Computed values

LiLa2FeO6 (space group R-3) (-0.75% uniaxial strain along [0001]) was studied in HISS (remark: not the ground state), where its electron effective mass m* equals 1.52 m0. Hg₂SnGeP₄ (space group I4̄, No. 82) was studied in r2SCAN meta-GGA (remark: doubtful: the gap is so narrow that the bands may be inverted), where its electron effective mass m* equals 0.02 m0. ZnSn₂O₅ (space group C2/c, No. 15) (on the lattice of ZnGe2O5) was studied in r2SCAN meta-GGA, where its electron effective mass m* equals 0.32 m0. In₅AlAs₂P₄ (space group P1, No. 1) (+0.5% biaxial strain in the (010) plane) was studied in DFT (PBEsol), where its electron effective mass m* equals 0.05 m0. Within rev-vdW-DF2, Te (space group P4₁, No. 76) (remark: doubtful: the gap is so narrow that the bands may be inverted) is found to have an electron effective mass m* of 0.11 m0. In the lab, Te (P3121) shows an electron mass of 0.08 m_e (density-of-states). Within TASK, FrCsNaSb (space group P3̄m1, No. 164) is found to have an electron effective mass m* of 0.27 m0. Within DFT (PBEsol), BaGa₂HfO₆ (space group P4/mmm, No. 123) is found to have an electron effective mass m* of 0.55 m0. C8H10ClNO (space group P-1) was studied in rVV10, where its electron effective mass m* equals 3.00 m0.